| formula | case | theory | remark | estimated residual outward kinetic energy of AlBr after escape, for a recoil energy of 3.651 eV [eV] | estimated residual outward kinetic energy of AlBr after escape, for a recoil energy of 4.343 eV [eV] |
|---|---|---|---|---|---|
| initially clean Al(110) surface with Br at a coverage of 6.7 × 10¹⁴ cm⁻² | recoil ejection of AlBr from the surface, kick along the outward normal to the group AlBr as a whole with ligands that it shared with its neighbours, which has 7 Al-Al, 1 Al-Br and 1 Br-Al bonds to the surface and whose Al lies 2.24 Å below the highest atom, 0.90 nm² cell at 0 K | r²SCAN molecular dynamics | not checked against measurements | 0.21 | 1.14 |